DFT results

Q: What does r2SCAN+rVV10 give for a neutral P atom on C's site in H-terminated diamond(110) (surface cell area 1.07 nm²) (remark: a carrier lies partly on the slab's underside)?
A: The average P-host bond distance d_avg (surface atomic layer) is 1.82 Å and the average P–host bond length in the top atomic layer with the site's H removed is 1.80 Å.